Computed values

Compound & Case & Method & Remark & ΔZPE of the permeation activation energy, from gas-phase Cl$_{2}$ [eV] \\
\hline
single Cl atom inserted into amorphous Ru$_{72}$B$_{28}$ & mean of the model structures & r²SCAN & not checked against measurements; one hop may have a higher saddle; leaves out a cell with no converged saddle; a learned potential made the glass & 0.03 \\